First-principles data

compound	symmetry	case	theory	surface energy [J/m²]
CuGa<sub>2</sub>Sb<sub>5</sub>Ti<sub>10</sub>	Cm, #8	(001) face	r²SCAN+rVV10	1.63
B<sub>4</sub>HfSc	P6/mmm, #191	(11-28) face	DFT-r2SCAN	3.02
half-Heusler AuMnSn	-	(331) face	DFT-r2SCAN	1.01
KO<sub>12</sub>Sr<sub>3</sub>Ta<sub>4</sub>	Im-3, #204	(301) face	DFT-r2SCAN	1.26